Computed values

Task: estimate the DFT (PBEsol) result for rutile SnO2 (P42/mnm) (+1% uniaxial strain along [001]).
Answer: strain-induced change in total energy 1.073 meV atom⁻¹ and σ_uniaxial (tensile > 0) 2.894 GPa

Task: estimate the DFT (LDA) result for O4 Ti1 Zr1 (I-4m2) (-1% biaxial strain in the (001) plane).
Answer: strain-induced change in total energy 2.274 meV atom⁻¹ and half-trace of the in-plane stress tensor (compression negative) -2.763 GPa